Mn4PdPtNi4 [P4/m, no. 83] by DFT (LDA) -> formation energy 0.04 eV per atom
YNbNi2Sn2 [R3m, no. 160] by DFT (LDA) (remark: doubtful: it includes the strain energy of another functional's geometry) -> formation energy -0.58 eV per atom
CuCoSnS4 [Imma] by DFT-r2SCAN -> formation energy -0.52 eV per atom
La2Si2O7 [C2/m, no. 12] by DFT-PBEsol -> formation energy -3.18 eV per atom
Tl5Sn3 [P4/mmm, no. 123] by optB88-vdW -> formation energy 0.04 eV per atom
BaNbP2O8 [P-3m1] by MACE-MPA-0 (machine-learned potential) -> formation energy -2.72 eV per atom
Sc6C3N2 [R-3m, no. 166] by MACE-MPA-0 (machine-learned potential) -> formation energy -0.82 eV per atom
In4GeP2Te [I-42m, no. 121] by DFT-HSE06 -> formation energy -0.24 eV per atom
MoPd3Si5 [P3m1, no. 156] by AM05 (remark: doubtful: it includes the strain energy of another functional's geometry) -> formation energy -0.14 eV per atom
Cu2SnS3 [P-3m1, no. 164] by DFT-PBEsol -> formation energy -0.23 eV per atom [experiment: Cu2SnS3 (phase not stated): formation enthalpy -263.79 kJ/mol (298 K, from measured reaction enthalpy plus reference data)]
Zr2Sn [P6_3/mmc, no. 194] by DFT (LDA) (remark: doubtful: it includes the strain energy of another functional's geometry) -> formation energy -0.55 eV per atom
Hf3Zr3PtSb2 [P-62m, no. 189] by DFT-PBEsol -> formation energy -0.76 eV per atom